Simulation summary

LDA predicts that CrCS [Pmn21] (+1.6% biaxial strain in the (001) plane) has a computed band gap of 0.00 eV.

EAM (force field) gives rhombohedral Co$_2$NiPd [R-3m, #166] ((0001) plane strained biaxially by -3%) an energy relative to the unstrained cell of 24.18 meV/atom and a mean in-plane stress, positive in tension of -11.47 GPa.

HSE predicts that tetragonal Mg$_2$N$_4$SiSn [I-4, #82] has a computed band gap of 3.43 eV.

r²SCAN predicts that orthorhombic CdI$_2$Mg$_3$N$_2$ [Cmm2, #35] (remark: doubtful: it includes the strain energy of another functional's geometry) has a formation energy of -0.67 eV/atom.

SevenNet-l3i5 (machine-learned potential) gives monoclinic Ni$_2$PdPt [C2/m, #12] (uniaxially strained by -2% along [100]) an energy relative to the unstrained cell of 3.800 meV/atom and a uniaxial stress, positive in tension of -4.519 GPa.

GGA-PBE predicts that trigonal HgPd$_5$ [P3m1, #156] ((11-20) plane strained biaxially by -0.5%) has a computed band gap of 0.00 eV.

GGA-PBEsol predicts that tetragonal ordered AlAs$_{0.4}$Sb$_{0.6}$ [I-4m2, #119] has a lattice constant a of 4.229 Å, a lattice constant c of 29.81 Å, a density of 4.050 g/cm³, a mean distance to the nearest neighbour of 2.562 Å, a shortest distance from Sb to its first shell of neighbours of 2.640 Å and a longest distance from Sb to its first shell of neighbours of 2.641 Å.

EAM (force field) predicts that fluorite-type Al$_2$Cu ((001) plane strained biaxially by +1.5%) has a lowest optical phonon at the zone centre (negative if imaginary) of 300.0 cm⁻¹.

PET-OMAD-S (machine-learned potential) predicts that monoclinic P$_3$ReTaW [Cm, #8] has a formation energy of -0.58 eV/atom.

GGA-PBE gives Hf3Zr2N5 [R-3m] (-1.5% biaxial strain in the (0001) plane) a volume of 11.7 Å³/atom.

GGA-PBE gives tetragonal C$_2$CrIr$_5$Mg$_2$ [P4/mbm, #127] a largest spin moment on one atom of 2.490 μB.

PET-OMat-S (machine-learned potential) predicts that orthorhombic CuOSeV [Pmm2, #25] (remark: doubtful: it relaxed to a cell whose proportions differ from the given one's by over 8%) has a volume of 16.6 Å³/atom.